Simulation summary

Formula & System & Functional & Pt 5d share of the orbital emptied by vertical ionization [%] & N 2p share of the orbital emptied by vertical ionization [%] & C 2p share of the orbital emptied by vertical ionization [%] & Root-mean-square radius of the orbital emptied by vertical ionization [Å] \\
\hline
gaseous Pt(CO)2(NCMe) & name: (acetonitrile)dicarbonylplatinum & ωB97M-V//ωB97X-D3(BJ) & 38 & 23 & 13 & 1.8 \\